Calculated properties

## Sc7P3 (space group P63mc), W substituting for Sc (site 1 of 3), 1 in 28
vdW-DF2 results
remark: doubtful: it includes the strain energy of another functional's geometry
substitution energy E_sub: 0.93 eV

## W6PCl17 (space group Imm2), neutral W vacancy defect (Vac_W) (8-fold site), 24-site supercell
r2SCAN+D3(BJ) results
average nearest-neighbor outward relaxation at the defect site: 0.052 Å
largest displacement magnitude among host-lattice atoms: 0.616 Å

## Sr2PdIn2 (space group C2/m)
PET-MAD-S 1.6 (machine-learned potential) results
lowest optical phonon frequency at Γ (imaginary shown as negative): 47.70 1/cm

## ZrAuGa (space group F-43m), (110) slab, film 13.2 angstroms in thickness
r2SCAN+SOC results
WF: 3.98 eV

## Zr3C2S (space group P6_3/mmc)
HISS results
DOS near EF (about ±0.4 eV): 0.167 states/eV per atom

## AgSn (space group I4/m), (100) slab, film 10.6 angstroms in thickness
DFT (LDA) results
remark: doubtful: it includes the strain energy of another functional's geometry
surface energy γ: 0.85 J/m²

## Zr2S3 (space group C2/m), (010) slab, film 5.4 angstroms in thickness
DFT-r2SCAN results
DOS near EF (about ±0.2 eV): 0.479 states/eV per atom

## TiCo3Al2 (space group P4/mmm), (110) surface, 8.2 Å film
DFT (LDA) results
magnetic moment per atom: 0.00 μB per atom

## GaAl2N2P (space group Cm)
PET-OMAD-S (machine-learned potential) results
volume: 13.6 Å3/atom

## LiAuS2 (space group C2/m), P substituting for S, 8.33% P
DFT-HSE06 results
remark: doubtful: the moment doesn't fit the electron count, so bands are partly filled on this k-mesh
theoretical energy of the lowest unoccupied state relative to the highest occupied state: 0.000 eV
net spin magnetisation per cell: 0.500 μ_B
highest spin magnetic moment among all atomic sites: 0.330 μ_B

## Mn4N3 (space group I4/mmm), Cu-on-Mn substitution (Cu_Mn) (5-fold site), on 1 of 20 sublattice sites
HISS results
net spin magnetisation per cell: 2.57 μ_B
highest spin magnetic moment among all atomic sites: 3.866 μ_B

## In3Ga3As2Sb4 (space group Pmm2), B substituting for Ga (site 1 of 3), 1 in 6
PBEsol+D3(BJ) results
remark: doubtful: it includes the strain energy of another functional's geometry
substitution energy E_sub: 1.51 eV

## Zr2MoRh (space group Fm-3m), (110) slab, film 9.2 angstroms in thickness
DFT-PBEsol results
DOS near EF (about ±0.2 eV): 1.034 states/eV per atom

## SrAl2Te4 (space group I422), (100) surface, 12.3 Å film
DFT-r2SCAN results
E_vac − E_CBM: 3.60 eV

## Ni5Co6 (space group C2/m)
EAM (force field) results
volume: 11.0 Å3/atom

## Na2Pb2S3 (space group C2/m)
DFT-PBEsol results
bulk modulus K: 25 GPa